DFT results

formula	space group	functional	remark	mixing enthalpy with respect to F-43m ZnS and F-43m CdS [meV per atom]
ZnCd3S4	P-43m	Stillinger-Weber (force field)	-	16.88
Zn<sub>3</sub>CdS<sub>4</sub>	P-43m, cubic	HSE06	doubtful: it includes the strain energy of another functional's geometry	14.47